1. AgCu2PS4 [Pmn21]: LDA theoretical widest gap near the Fermi level 0.946 eV, theoretical gap between filled and empty levels 0.946 eV
2. VB3 (vanadium boride) [C2/m]: mBEEF density of states within about 0.2 eV of the Fermi level 0.186 states/eV per atom